We ran r²SCAN on a palladium atom occupying an aluminum lattice site in sapphire (alumina) (charge +1, atom: O with 3 Al at 1.86 to 1.98 Å and 1 Pd at 1.98 Å, 2.0 Å from the defect) and found that its O Bader charge q (ground state) is -1.38 e and its O Bader charge variation ΔQ with respect to the perfect lattice is 0.29 e.